{"compound": "α-cristobalite SiO2(101) with 4.9 single silanols per nm²", "system": "band of the bend of OH bonded to Hf and Si (the lower in wavenumber of 2 such; one mode per cell) at the reacting site before the step Hf-O-H* + ZrCl4 → Hf-O-ZrCl3* + HCl (earlier: HfCl4 binds at O-H and loses Cl as HCl, then H2O replaces the grafted group's Cl with OH, releasing HCl (three times)), 1.6 nm² cell", "method": "DFT-PBEsol", "remark": "not checked against measurements; less sure, as it couples to atoms that were held", "infrared intensity (per cell, field normal to the surface) [km/mol]": 21}
{"compound": "amorphous InGaZnO4 of low density (5.24 g/cm³)", "system": "metal atom (of those within 4 Å) whose 1s level changes most at interstitial H (charge +1)", "method": "HSE06 ΔSCF on r²SCAN geometries", "remark": "not checked against measurements; a learned potential made the glass; some sites include a lasting rearrangement of the glass", "scatter (1σ) of the core-level In 3d binding-energy shift (over 6 sites where that is In) [eV]": 0.29, "scatter (1σ) of the core-level Zn 2p binding-energy shift (over 14 sites where that is Zn) [eV]": 0.31}
{"compound": "free-standing HfO2 slab (parent phase: tetragonal P42/nmc, orientation: (001), cation layers: 6)", "system": "indexing cell 3.6 Å × 3.6 Å × 5.2 Å, HCl uptake of 1 per 25 Å² per side", "method": "r²SCAN+rVV10", "remark": "not checked against measurements; the film left that phase as it relaxed, and what it became depends on the search; sensitive to the arrangement of H", "mean bond length of O bound to 4 cations (at the face with the higher vacuum level) [Å]": 2.18, "mean Bader charge of O bound to 4 cations (at the face with the higher vacuum level) [e]": -1.34, "mean bond length of OH bound to 2 cations (at the face with the higher vacuum level) [Å]": 2.10, "mean Bader charge of OH bound to 2 cations (at the face with the higher vacuum level) [e]": -0.68}